Simulation summary

DFT-LDA predicts that ordered In0.5Ga0.5N (space group P3m1) (+1.5% uniaxial strain along [1-100]) has a lowest q = 0 optical phonon frequency ν_opt (minus sign if imaginary) of 102.0 cm^-1.